| Compound | Case | Method | Remark | Binding energy E_b of the hafnium 4f7/2 level with respect to the vacuum level of the surface without adsorbates (calibrated to one measured line) [eV] |
|---|---|---|---|---|
| aminated (001) surface of monoclinic HfO2 with 3.8 bridging NH2 and 3.8 bridging OH groups per nm² | surface Hf atom (bonded to 6 O, and to O of the adsorbate; 1.6 Å below the adsorbate-free surface's top heavy atom) beside reacted W(CO)6 (turned into C6H2NO6W (with NH2 from the slab, on Hf)), adsorption density 0.95 nm⁻² | PBEsol ΔSCF on r2SCAN+rVV10 geometries | its lab check passed, but had no case like this; the surface is metastable, as it has a lower form; its calibration, in a metal, may not carry over; other products may be lower; less sure for a transition metal in a compound | 20.43 |